Formula & Case & Theory & Remark & Change in adsorption energy from the clean surface (positive if weaker) [eV] \\
\hline
atomic H on Al-terminated RuAl(100) with 7.4 Al per nm² preadsorbed & supercell area of 1.07 nm² & RPBE//rev-vdW-DF2 & the same calculation in rev-vdW-DF2 missed its lab check on clean surfaces; the clean surface was searched harder than the layer & 0.34 \\